First-principles data

Formula, Space group, Theory, ρλ along the worst axis [×10⁻¹⁶ Ω m²]
B2GaRu5Zr2, #127, r²SCAN, 22.7
Nb6InSn, Amm2, r²SCAN, 27.4
BiCa2NSn, #123, r²SCAN, 28.2
Cu5Ni2Pd, #12, r²SCAN, 9.69